Computed values

Crystal	Symmetry	System	Method	Remark	⟨v_F⟩ [×10⁵ m/s]
Pt2Mo-type VNi2	Immm	r2SCAN structure, axes a < b < c	LAK	-	4.14
TiRuP	P-62m	geometry optimized at the r²SCAN level	r2SCAN + spin-orbit coupling	-	2.16
pyrite-type SiP2	Pa-3	r2SCAN structure	HSE06	-	5.46
skutterudite BaRu4Sb12	-	geometry optimized at the r²SCAN level	r2SCAN	-	3.14
BaMg2Si2	I4/mmm	geometry optimized at the r²SCAN level	LAK	-	4.90
LaRhAs	I41md	geometry optimized at the r²SCAN level	r2SCAN	-	4.17
SrIrIn4	Pmma	r2SCAN-optimized geometry with lattice parameters b < c < a	LAK	-	7.36
Nb3B3C	Cmcm	r2SCAN cell and atomic positions, with b > a > c	r2SCAN	-	5.77
Lu5Si3C	P63/mcm	geometry optimized at the r²SCAN level	r2SCAN + spin-orbit coupling	-	2.87
Lu5Au2Te2	Cmce	r2SCAN-optimized geometry with lattice parameters b < c < a	r2SCAN	without dispersion, so weakly bound layers or chains may lie too far apart	1.90
Nb5Se4	I4/m	geometry optimized at the r²SCAN level	PBEsol	-	3.77
K2Mg5Sn3	I4/mmm	r2SCAN structure	r2SCAN + spin-orbit coupling	-	2.61
LaNiP	P63/mmc	geometry optimized at the r²SCAN level	PBEsol	-	2.93
Mg3Ir	P63/mmc	geometry optimized at the r²SCAN level	LAK	-	7.65
1T-Ta2CS2	P-3m1	geometry optimized at the r²SCAN level	HSE06	without dispersion, so weakly bound layers or chains may lie too far apart	7.64
InTe	Fm-3m	geometry optimized at the r²SCAN level	r2SCAN	without dispersion, so weakly bound layers or chains may lie too far apart	10.8